PET-OMAD-S (machine-learned potential) gives diamond (carbon) (-2.4% (110) biaxial strain) a strain energy of 24.95 meV per atom and a mean in-plane stress (negative in compression) of -31.44 GPa.